DFT results

According to rev-vdW-DF2, a two-dimensional crystal of MnS2 (No. 186) (2-layer) has an electronic density of states near the Fermi level (within about 0.2 eV) of 0.439 states/eV per atom, a spin polarisation near the Fermi level of -20.10 % and a maximum atom-resolved spin moment of 2.713 Bohr magnetons. At the r2SCAN+D3(BJ) level, CaFAt (No. 129) shows a hole eff. mass (directional harmonic avg.) of 0.666 m_e.